DFT results

The reaction N-SiH2Cl* + N → N-SiHCl* + NH (hydrogen abstraction by a radical; following N-H* + SiH2Cl2 → N-SiH2Cl* + HCl; the grafted Si is bonded to one NH of the surface) on β-Si3N4(0001) with NH2 at 6.0 × 10¹⁴ cm⁻² and NH at 6.0 × 10¹⁴ cm⁻² (periodic cell with a 1.50 nm² cross section) was studied in HSE06-D3(BJ)//r2SCAN+rVV10 (remark: not checked against measurements; no other adsorption site was searched), where its adsorption energy before reaction (negative if bound) equals -0.09 eV.
Within rev-vdW-DF2//r2SCAN+rVV10, the etch step (*Si)SiH2F + H(g) → *Si• + SiH3F(g) (H• breaking the last Si-Si back bond) on Si(111):H (1 H per top Si) (periodic slab with a lateral area of 1.15 nm²) (remark: not checked against measurements) is found to have an adsorption energy before reaction (negative if bound) of -0.04 eV, a reaction energy (from the separated reactants to the separated products) of -1.06 eV, a reaction energy (from the separated reactants to the adsorbed products, before desorption) of -1.29 eV and a desorption energy of the gaseous product of 0.23 eV.
The ligand transfer F* + Hhfac → hfac* + HF, which hands hfac to a top Ga atom (originally bonded to 5 F) on (01-12) GaF3 at the fivefold site (lateral cell area of 2.01 nm²) was studied in RPBE//r2SCAN+rVV10 (remark: not checked against measurements), where its adsorption energy before reaction (negative if bound) equals -0.06 eV, its reaction energy (from the separated reactants to the separated products) equals 0.70 eV, its reaction energy (from the separated reactants to the adsorbed products, before desorption) equals 0.65 eV and its desorption energy of the gaseous product equals 0.05 eV.
Within r2SCAN+rVV10, the reaction AlMe3 → AlMe2* + Me* (dissociative adsorption) on uncovered Re(0001) surface (1.05 nm² slab cell) (remark: not checked against measurements) is found to have an adsorption energy before reaction (negative if bound) of -2.19 eV, a reaction energy (from the separated reactants to the product) of -2.51 eV and a reaction energy (from the separated reactants to the product, at the best site found) of -2.72 eV.